1. Al₂VO₅ in Cmcm, start: r²SCAN+U: DFT (r²SCAN+U) starting DFT+U (r2SCAN+U) gap for G0W0 0.66 eV